Calculated properties

hybrid DFT (HSE06) run on InSnI3 (110) surface in C2/m, 4.3 Å film finished: EA = 3.07 eV
DFT (PBEsol) run on SrZnOTe (100) surface in Cmc21, 6.4 Å film finished: EA = 2.64 eV
rVV10 run on TiSnPtS6 in R3, two-dimensional crystal, 2 layers (remark: doubtful) finished: EA = 5.63 eV
DFT (r2SCAN) run on KNaMoO2F4 (100) surface in P4/nmm, 12.0 Å film (remark: doubtful: the cells may differ in a second way, such as a distortion that only some of them made, so their differences needn't come from the stated change) finished: EA = 4.18 eV
rev-vdW-DF2 run on K2PbSnAs2 (11-20) surface in P3m1, 6.3 Å film finished: EA = 2.87 eV
SOGGA run on Cd2SnS2Se in P3m1, (11-20) surface, 7.9 Å film finished: EA = 3.90 eV
DFT (LDA) run on AlSiP3 (001) surface in Pnma, 12.1 Å film finished: EA = 4.90 eV
DFT (PBEsol) run on BaLa2SnO6 (001) surface in P21/c, 13.1 Å film finished: EA = 1.16 eV
DFT (PBEsol) run on Cu2ZnBr4 (101) surface in I-42m, 10.0 Å film finished: EA = 3.84 eV
HISS run on SnGeSSe (100) surface in Pmmn, 4.0 Å film finished: EA = 3.57 eV
DFT (PBEsol) run on CuSbSe (010) surface in Pnma, 6.1 Å film finished: EA = 4.41 eV
hybrid DFT (HSE06) run on Sc3AsTe3 (010) surface in P21/m, 3.9 Å film (remark: doubtful: this k-mesh is coarse for a metal) finished: EA = 4.06 eV
hybrid DFT (HSE06) run on Rb2CaCl2I2 (100) surface in I4/mmm, 10.6 Å film finished: EA = 1.49 eV
r2SCAN+rVV10 run on BaNiGe (010) surface in Pnma, 4.2 Å film finished: EA = 2.29 eV
r2SCAN+D4+SOC run on LaOH (11-20) surface in R-3m, 8.0 Å film finished: EA = 1.04 eV
DFT (PBEsol) run on GaAl4P2As3 (11-20) surface in R3m, 5.9 Å film finished: EA = 5.14 eV